Sb2STe2, 2D form by HISS+SOC (remark: doubtful) -> E_vac − E_CBM 4.52 eV
Mg2ZnO3 [Ama2], (010) surface, 4.0 Å film by HISS -> E_vac − E_CBM 2.74 eV
KNO2 [P21/c], (010) surface, 14.3 Å film by HSEsol -> E_vac − E_CBM 2.01 eV
trigonal BaSrZn2Sn2(11-20) surface [P-3m1], 9.2 Å film by hybrid DFT (HSE06) (remark: doubtful: the cells may differ in a second way, such as a distortion that only some of them made, so their differences needn't come from the stated change) -> E_vac − E_CBM 3.00 eV